Computed values

Formula; Space group; System; Theory; Remark; Specific surface energy [J/m^2]
PdNi4Cu4; I4/mmm; (001) facet, film 7.1 angstroms in thickness; r²SCAN+rVV10; doubtful: it includes the strain energy of another functional's geometry; 2.31
Ag2H2F5; Immm; (010) facet, film 7.2 angstroms in thickness; r²SCAN; -; 0.18
SnSb3; R-3m; (0001) facet, film 11.0 angstroms in thickness; r²SCAN+SOC; doubtful: it includes the strain energy of another functional's geometry; 0.24
PtCu3; I4/mmm; (100) facet, film 7.4 angstroms in thickness; PBEsol; -; 2.01
MgCu2SnSe4; Pmn21; (010) surface, 14.0 Å film; PBEsol; -; 0.55
VW2Si6; C222; (001) surface, 6.4 Å film; r²SCAN; -; 2.25
Bi2Se2Te; Immm; (100) facet, film 12.7 angstroms in thickness; LDA; doubtful: it includes the strain energy of another functional's geometry; 0.41
Ta4NiP; P4/mcc; (101) facet, film 7.6 angstroms in thickness; HSE06; doubtful: it includes the strain energy of another functional's geometry; 2.71